r2SCAN on HSE06 geometries predicts that the boron-manganese pair (B_Ga–Mn_Ga) in hexagonal gallium nitride (charge -1, spin 5/2, about C1 symmetry, nucleus: Ga with 4 N at 1.91 to 1.96 Å, 3.17 Å from the atom with the most spin, mean of 2 alike) has an e²qQ/h for ⁶⁹Ga of -10.6 MHz and a local spin population from Voronoi analysis of 0.008 electrons. HSE06-D3(BJ)//r2SCAN+rVV10 gives the ligand transfer F* + AlH(CH3)2 → H* + AlF(CH3)2, which hands H to a top In atom (originally bonded to 3 O and 3 F) on surface-fluorinated bixbyite In2O3(111) (F coverage: 3.4 atoms/nm²) (1.78 nm² surface cell) (remark: r2SCAN+rVV10 missed its lab check on barriers; a higher saddle may lie on the way; a lower path may exist; the barrier may be largely the molecule's release from another site; the reagent may bind far more strongly at the surface's O) an energy barrier from the adsorbed state of 1.20 eV and an overall barrier including desorption (largest rise from any state to a later one) of 2.18 eV. PBEsol on r2SCAN geometries gives interstitial H (1.8 Å into the amorphous HfO2 from the electrode's outer plane; nearest its centre are H at 0.0 Å, Ta at 1.8 Å and Hf at 2.0 Å) in a stack of metal-insulator-metal stack (amorphous HfO2, TaN(001) electrodes, O excess of 4.8 atoms/nm²) (remark: atoms' shifts narrowly missed their lab check; one small model of the interface; the stack has a lower, rebuilt form) an O 1s ΔBE due to the defect (initial state, single atom, r = 2.4 Å from the defect centre) of -0.13 eV, an O 1s ΔBE due to the defect (initial state, single atom, r = 2.6 Å from the defect centre) of 0.00 eV, a Ta 4f ΔBE due to the defect (initial state, single atom, r = 2.8 Å from the defect centre) of 0.06 eV, a N 1s ΔBE due to the defect (initial state, single atom, r = 2.8 Å from the defect centre) of -0.05 eV, a Hf 4f ΔBE due to the defect (initial state, single atom, r = 3.0 Å from the defect centre) of -0.11 eV and a Ta 4f ΔBE due to the defect (initial state, single atom, r = 3.4 Å from the defect centre) of -0.04 eV. DFT (PBEsol) predicts that Ta on a Cu site at the Σ5 (310)[001] symmetric tilt grain boundary of θ-phase CuAl2 (0.91 nm² per solute atom) (remark: not checked against measurements; a lower, rearranged form isn't counted; may depend strongly on the coverage) has a change in ideal work of separation per segregant atom, Rice-Wang thermodynamic model, segregant at its most favourable site on either fracture surface (negative if embrittling) of -0.13 eV. r2SCAN + T-matrix and Boltzmann transport predicts that tantalum substituting for gallium (Ta_Ga) in zinc blende gallium arsenide [F-43m] (q = +1, S = 1/2, n_def = 1 × 10²⁰ cm⁻³, no scattering by free electrons or holes) (remark: this method missed its lab check on dopants that give free carriers; the defect's scattering is probably a little low; leaves out scattering by the defect's spin or reorientation; the force constants are rough; sensitive to a small gap between the defect's levels) has a κph at room temperature for a 20 nm phonon-boundary scattering length of 5.08 W m-1 K-1, a κph at room temperature for a 100 nm phonon-boundary scattering length of 9.10 W m-1 K-1 and a κph at room temperature for a 1000 nm phonon-boundary scattering length of 14.0 W m-1 K-1. HSE06 hybrid DFT gives chromium substituting for magnesium (Cr_Mg) in MgZnSe2 [P-4m2] (atomically ordered alloy) (remark: this method missed its lab check on levels) an emission bandwidth at room temperature for electron capture by a center of charge +1 of 0.37 eV. r2SCAN molecular dynamics gives one impact of a neutral 50 eV Ar atom on clean Si(100)-p(2×2) asymmetric-dimer surface after addition of 13.5 F/nm² (incident along the normal, on a line that passes 1.99 Å from F 0.9 Å above the top and 1.23 Å from F 0.2 Å below the top, slab at 0 K, depths below the host's highest atom, negative above it) (remark: one trajectory, not a mean) a change in potential energy ΔU at t = 0.8 fs of -0.02 eV, a change in potential energy ΔU at t = 5 fs of 0.03 eV, a change in potential energy ΔU at t = 9.2 fs of 0.42 eV, a change in potential energy ΔU at t = 13.4 fs of 2.01 eV, a change in potential energy ΔU at t = 17.8 fs of 6.32 eV and a change in potential energy ΔU at t = 21.5 fs of 9.02 eV. LAK ΔSCF on r2SCAN geometries predicts that an O atom (neighbours Ga at 1.80 Å (which has 4 O), In at 2.08 Å (5 O), In at 2.11 Å (6 O)) in amorphous oxide with a metal composition of In:Ga:Zn = 4:1:1 (pristine structure from quench run 5) (remark: not checked against measurements; a learned potential made the glass) has an O 1s core-level binding energy shift relative to the O average in the defect-free film of 0.28 eV. r2SCAN-D4//ωB97X-D3(BJ) gives the gas-phase dissociation NbF4(NEtMe) → NbF3(NEtMe) + F (remark: not checked against measurements) a bond dissociation energy (BDE) at 0 K of 5.49 eV. r2SCAN molecular dynamics gives one impact of a neutral 5 eV H atom on rearranged form of amorphous Al2O3 with F (incident along the normal, on a line that passes 1.32 Å from F 0.7 Å above the top and 1.45 Å from Al 0.5 Å below the top, slab at 0 K, depths below the host's highest atom, negative above it) (remark: one trajectory, not a mean; a learned potential made the glass) a slab kinetic energy at 13.6 fs of 0.10 eV, a slab kinetic energy at 14.8 fs of 0.16 eV, a slab kinetic energy at 19.1 fs of 0.36 eV, a slab kinetic energy at 23.7 fs of 0.28 eV, a slab kinetic energy at 32.5 fs of 0.48 eV and a slab kinetic energy at 37.2 fs of 0.35 eV. HSE06 hybrid DFT gives an N dangling bond back-bonded to two Si with F added, near the interface of Si3N4 with the polar faces of GaN (interface 1, GaN (0001) (Ga face)/amorphous Si3N4, d = 2.7 Å into the Si3N4) (remark: one site in one model; the site was built around H, so may be tight; a lower structure may be missing; the passivant doesn't stay bonded at the defect; the defect moves or rebonds away from this site; not checked against measurements) a F binding energy, EF at the center of the GaN band gap, reference interstitial F 4.7 Å into amorphous Si3N4, positive when bound of -0.58 eV and a F passivation (binding) energy vs. interstitial F at 4.7 Å depth in amorphous Si3N4, EC − EF = 0 in GaN, positive if bound of -0.88 eV. rev-vdW-DF2 predicts that an ordered monolayer of the silanetriol C10H7F17O3Si (O-H* + R-Si(OH)3 → O-Si(OH)2R* + H2O, R = 1H,1H,2H,2H-perfluorodecyl) on hydroxyl-covered m-HfO2(001) bearing 7.6 bridging OH/nm² (remark: not checked against measurements; the silanes aren't cross-linked; a small difference, which magnifies errors) has a reaction energy per additional molecule as coverage goes from 2.53 to 3.79 nm⁻² (negative if favourable) of -2.1 eV. HSE06 hybrid DFT gives S on O's site next to Sn on Si's site in alpha-quartz SiO2 [P3221] (charge +3, spin 1/2, about C1 symmetry, nucleus: O with 2 Si at 1.62 Å, 2.86 Å from the atom with the most spin) an isotropic ¹⁷O HFCC of -14.7 MHz, a ¹⁷O anisotropic HFCC A_aniso (A∥ = A_iso + 2A_aniso) of -3.24 MHz, a ¹⁷O quadrupole coupling constant of -5.34 MHz, a ηQ of 0.27, a local spin population from Voronoi analysis of 0.023 electrons and an integrated s spin density inside the atomic PAW sphere of 0.002 electrons. r2SCAN meta-GGA gives an ordered substitutional alloy with S occupying 1/16 of the Cu sites in Cu (copper) [Fm-3m] (charge-neutral Cu15S supercell (Im-3m) under uniaxial tensile stress along [110]) a relative change in volume ΔV/V0 under 1% tensile strain of 0.3 %, a relative change in volume ΔV/V0 under 2.5% tensile strain of 0.6 %, a relative change in volume ΔV/V0 under 5% tensile strain of 1.1 %, a relative change in volume ΔV/V0 under 6.2% tensile strain of 1.2 %, a relative change in volume ΔV/V0 under 7.5% tensile strain of 1.3 % and a relative change in volume ΔV/V0 under 8.8% tensile strain of 1.4 %. RPBE on rescaled r2SCAN geometries predicts that a free-standing 0.67 nm thick (100) film of NbP [I41md] (4 atomic layers, with 2.6 N atoms/nm² adsorbed in an ordered layer on the top face, 300 K, current along [001]) (remark: not checked against measurements; functionals differ widely on its moments) has a ballistic conductance normalised to width of 2.29 G₀/nm, a specific ballistic conductance Gb/A of 0.264 ×10¹⁵ S/m², a ballistic conductance per area normalized to the bulk value of 10.0, a relative conductivity σ/σ_bulk (constant-τ approximation, same τ for both) of 5.97 and a ballistic conductance relative to the clean film along the same crystal direction of 0.964. r2SCAN on HSE06 geometries predicts that the nitrogen-titanium pair (N_O–Ti_Zr) in monoclinic zirconia [P21/c] (charge 0, spin 1/2, on the O site with 3 Zr at a mean 2.09 Å, about C1 symmetry, nucleus: O with 3 Zr at 2.05 to 2.16 Å, 2.83 Å from the atom with the most spin) (remark: this charge is never the stable one) has a ¹⁷O quadrupole coupling constant of -0.46 MHz and a local spin population from Voronoi analysis of 0.026 electrons. CCSD(T)//ωB97X-D3(BJ) predicts that the gas-phase conversion of Ga(C2H5)(OH)2 to Ga(OH)3 via protonolysis by H2O with release of C2H6 has an enthalpy change from reactants to products at 298 K of -60.8 kJ mol⁻¹. HSE06 on r2SCAN geometries predicts that an In atom (bonded to 6 O; 2.60 Å from the defect) at interstitial H (charge -1; as a hydroxyl; nearest metals In at 2.6 Å, In at 2.8 Å, In at 2.8 Å, In at 2.8 Å and In at 2.8 Å) in amorphous InZnO_x (In/Zn = 5/1) (remark: such values missed their lab check, which had only other elements; a learned potential made the glass; it may ionize in a larger cell; metals trap two of the electrons, and in HSE06 such forms are almost never as stable as charge +1; includes a lasting rearrangement of the glass; the sign means little, as η is near 1) has a nuclear quadrupole interaction constant C_Q(¹¹⁵In) of 225 MHz. PBEsol on HSE06 geometries gives a Si dangling bond (backed by one Ge, one O and one Si) with added O (charge +1; 0.2 Å into the Si0.75Ge0.25 from the Si0.75Ge0.25/SiO2 interface at the channel's upper face; nearest its centre are O at 0.8 Å, Si at 0.8 Å and O at 2.0 Å) in a stack of HfO2/SiO2/strained-Si0.75Ge0.25(001) stack (Si in-plane lattice parameter) (remark: atoms' shifts narrowly missed their lab check; one small model of the interface; the alloy is an ordered stand-in; the defect has rebonded away from its first site) a Si 2p ΔBE due to the defect (initial state, single atom, r = 3.9 Å from the defect centre) of 0.24 eV, an O 1s ΔBE due to the defect (initial state, single atom, r = 4.0 Å from the defect centre) of 0.56 eV, a defect-induced Si 2p XPS binding energy shift in the initial-state approximation, averaged over 2 atoms located 4.0 Å from the center of the defect of 0.14 eV, a Ge 2p ΔBE due to the defect (initial state, single atom, r = 4.1 Å from the defect centre) of 0.22 eV and an O 1s ΔBE due to the defect (initial state, single atom, r = 4.5 Å from the defect centre) of 0.21 eV. DD-r2SCAN predicts that the oxygen self-interstitial (O_i) in monoclinic gallium oxide (total magnetic moment 1 μB for q = +1 and 0 μB for q = 0) has a ΔQ (+1/0) of 3.25 amu^½ Å and a ΔR_max between charge states +1 and 0 of 0.35 Å. r2SCAN on HSE06 geometries gives the carbon-zinc pair (C_N–Zn_Al) in 2H-aluminum nitride (charge -1, spin 1/2, about C3v symmetry, nucleus: Zn with 3 N at 2.00 Å and 1 C at 2.12 Å, part of the defect, 2.12 Å from the atom with the most spin) a CQ(⁶⁷Zn) of 30.6 MHz and a local spin population from Voronoi analysis of 0.110 electrons. harmonic transition-state theory on rev-vdW-DF2 predicts that the reaction AlH(CH3)2* → Al(CH3)2* + H* on Al-terminated γ-TiAl(110) precovered with 8.8 Cl per nm² (surface cell area 1.37 nm²) (remark: this method missed its lab check on clean surfaces' barriers; the surface itself rearranges; the layer rearranges into a lower form than its reference; an adsorbed state may be short-lived; the layer has a lower arrangement that the search missed; counts from the reactant's rearranged layer; the top may be too high, as its layer is in a higher form than the reactant's; the search may have missed a lower arrangement of the layer; may include a further rebuilding of the surface; the layer is metastable) has a 300 °C reverse rate constant per site at unit coverages, log10(k/s⁻¹) of 6.6. transition-state theory on r2SCAN+rVV10 gives the reaction Si-H* + WF6 → Si-WF5* + HF (ligand exchange on a hydrogen-ended surface) on 4H-SiC(0001):H, one H atom per outermost Si (0.98 nm² supercell) (remark: not checked against measurements; a lower path may exist; on the hexagonally stacked one of this polytype's two terraces) a lg(k/s⁻¹) for passage over the barrier from the adsorbed state at 300 °C of -14.2 and a lg(k/s⁻¹) for passage over the barrier from the adsorbed state at 400 °C of -10.3. r2SCAN+rVV10//rev-vdW-DF2 predicts that solid Ir(C5Me5)(cod) (molecular crystal, space group P21/c, 4 formula units per primitive cell, hypothetical packing copied from the Co analogue) (remark: the same calculation in rev-vdW-DF2 missed its lab check on differences between like compounds; melting and decomposition are ignored) has a base-10 logarithm of the vapor pressure in Pa at 25 °C of -3.3, a base-10 logarithm of the vapor pressure in Pa at 75 °C of -0.4, a base-10 logarithm of the vapor pressure in Pa at 125 °C of 1.7, a base-10 logarithm of the vapor pressure in Pa at 175 °C of 3.3 and a sublimation temperature at 1 Torr vapor pressure of 411 K. r2SCAN meta-GGA predicts that a V_N–2F complex near the interface of Si3N4 on the polar Al0.25Ga0.75N faces (1.2 Å on the a-Si3N4 side of interface 1, Al0.25Ga0.75N(0001) metal face) (remark: one site in one model; shallow levels aren't counted) has a charge state with the lowest formation energy at every Fermi level in the Al0.25Ga0.75N gap of 1 e. harmonic transition-state theory on rev-vdW-DF2 gives the reaction H2* → 2 H* on Si-terminated C54-TiSi2(111) precovered with 17.6 H per nm² (surface cell area 1.36 nm²) (remark: this method missed its lab check on clean surfaces' barriers; the surface itself rearranges; the layer has a lower arrangement that the search missed; the barrier may be too high, as the path starts above the reactants' lowest state; the layer rearranges into a higher form than its reference, and a lower one may exist; the search may have missed a lower arrangement of the layer; may include a further rebuilding of the surface; DFT didn't follow the whole path) a decadic logarithm of the forward rate coefficient in s⁻¹ at 200 °C of 5.3, a decadic logarithm of the forward rate coefficient in s⁻¹ at 300 °C of 6.3, a decadic logarithm of the forward rate coefficient in s⁻¹ at 400 °C of 7.0 and a 300 °C reverse rate constant per site at unit coverages, log10(k/s⁻¹) of 6.6. HISS predicts that C interstitial near the nitrided SiO2/4H-SiC interface on the polar faces (0.6 Å into the amorphous SiO2 from interface 2, the C face, (000-1), of 4H-SiC against nitrided SiO2, bonded to 1 N + 1 O + 1 Si at charge +2, bonded to 1 N + 1 O + 2 Si at charge -2) (remark: one site in one model; a metastable level in HSE06; its depth differs with its charge; the same calculation in HSE06 missed its lab check) has an ε(+2/+1) − E_VBM, 4H-SiC of 0.25 eV. rev-vdW-DF2 gives an adatom of Pt on free-standing monolayer 1T-PtS2 (remark: such values missed their lab check) an ε(+/0) − Ev of 0.12 eV, an Ec − ε(+/0) of 1.64 eV, a vacuum-referenced (+1/0) charge transition level of -6.44 eV, an ε(0/-) − Ev of 1.88 eV, an Ec − ε(0/-) of -0.12 eV and a vacuum-referenced (0/-1) charge transition level of -4.68 eV. DFT-LDA gives Hf0.5Zr0.5O2 (Pca2₁) doped with Ce at 6.25% of the cation sublattice (+3% biaxially strained (001) film, disorder represented by a single Hf15Zr15Ce2O64 SQS, concerted polarization flip along the tetragonal pathway) (remark: not checked against measurements; the tetragonal structure is no minimum here, so the path may pass by others) an end-point energy difference of the switching path (final minus initial) at fixed dopant arrangement of 2.9 meV per formula unit and a Ps along c (ΔP/2) of 44.1 μC/cm². binary-encounter-Bethe (BEB) theory on G0W0 levels//ωB97X-D3(BJ) gives gaseous CH2NHMe (name: methylaminomethyl radical) (remark: not checked against measurements) a total electron impact ionisation cross-section at 50 eV of 8.25 Å², a total electron impact ionisation cross-section at 70 eV of 8.72 Å², a total electron impact ionisation cross-section at 100 eV of 8.47 Å², a total electron impact ionisation cross-section at 200 eV of 6.70 Å², a total electron impact ionisation cross-section at 500 eV of 3.92 Å² and a total electron impact ionisation cross-section at 1000 eV of 2.37 Å². r2SCAN+rVV10 predicts that a C atom (bonded to H and 2 C, and to Ta of the surface; C-C 1.37 to 1.48 Å, C-surface Ta 2.82 Å; one of 4 alike) of intact adsorbed benzene on TaN(100) (cubic, clean, distorted) (θ = 0.65 nm⁻²) (remark: the thin slab distorts; the surface is metastable, as it has a lower form) has a d(C–H) of 1.09 Å and a vertical distance above the highest heavy atom of the adsorbate-free surface of 1.9 Å. RPBE on rescaled rev-vdW-DF2 geometries gives F out-diffusion at the Pd(111) surface (θ = 1.7 F atoms nm⁻², segregation from the preferred site 2.15–4.3 Å deep to the preferred surface site) (remark: not checked against measurements; a host atom moved far off its site; the saddle leads to a state with a displaced host atom) a ZPE-uncorrected overall barrier of 0.35 eV.